1. Ca$_5$AuSi$_2$ (Fmmm, #69): HSE03 (remark: doubtful: the average over energy may be far from the value at the Fermi level itself, and can even change the other way) average DOS within approximately ±0.4 eV of the Fermi level 0.465 states/eV per atom
2. Ba$_2$La$_4$As$_3$N$_2$ (I4/mmm, #139), (101) slab, 4.8 Å slab: r²SCAN work function 2.2 eV
3. ordered MoS$_{0.25}$Se$_{0.25}$Te$_{1.5}$ (Cm, #8), neutral antisite Se on the Te sublattice (Se$_{Te}$) (site 3 of 6), pure-element reservoirs, 24-atom supercell: LDA (remark: doubtful: it includes the strain energy of another functional's geometry) formation enthalpy -0.5 eV
4. Rb$_2$KTa$_2$NbO$_9$ (P3m1, #156): PBEsol Voigt–Reuss–Hill shear modulus 40.79 GPa, Hill-averaged Young's modulus 111.5 GPa, second-order elastic constant C$_{11}$ 255.1 GPa, second-order elastic constant C$_{12}$ 102.6 GPa, second-order elastic constant C$_{13}$ 70.95 GPa, second-order elastic constant C$_{33}$ 261.4 GPa
5. Ag$_5$Se (P-62m, #189): HISS average DOS within approximately ±0.2 eV of the Fermi level 0.159 states/eV per atom
6. WRu2Si, (110) film, about 8 Å thick (on the ordered crystal's own axes), with Fe for the outermost Ru: HSE06 net spin moment 0.5 μB per atom
7. LaRhPF (P4/nmm, #129), (101) slab, 10.7 Å slab: r2SCAN+SOC work function 3.8 eV
8. PdPtCuAl (Fmmm, #69): LDA V/N 13 Å^3/atom
9. ZnSi$_2$O$_5$ (Cmcm, #63), (001) slab, 9.7 Å slab: PBEsol conduction band minimum below the vacuum level 4.5 eV
10. B20 nickel monosilicide, W atom occupying a Si lattice site (W$_{Si}$), substituted fraction x = 1/16: HSE06 average DOS within approximately ±0.4 eV of the Fermi level 0.297 states/eV per atom
11. Ca$_2$PbI$_6$ (P-31m, #162), neutral antisite Pb on the Ca sublattice (Pb$_{Ca}$), pure-element reservoirs, 27-atom supercell: MACE-MPA-0+D3(BJ) (machine-learned potential) formation enthalpy 3.1 eV
12. Ni2NdP2 (No. 139): r²SCAN average DOS within approximately ±0.4 eV of the Fermi level 0.525 states/eV per atom, spin polarization near E$_F$ 28.75 %, largest local spin magnetic moment μ$_{spin}$ 2.743 μB
13. Cs$_5$CuAs$_2$ (R-3m, #166), (10-10) slab, 5.3 Å slab: PBEsol conduction band minimum below the vacuum level 0.4 eV
14. Sr2CuGa (R3m), (11-20) surface, 4.3 Å film: PET-MAD-S 1.6 (machine-learned potential) E$_{surf}$ 0.7 J/m2
15. Re$_3$SnS$_4$Te$_4$ (R3m, #160), P atom occupying a S lattice site (P$_{S}$) (next to 3 Re), substituted fraction x = 1/16: PET-OMat-S (machine-learned potential) energy of substitution 0.8 eV
16. HfPdCu (P4/nmm, #129): AM05 average DOS within approximately ±0.4 eV of the Fermi level 0.349 states/eV per atom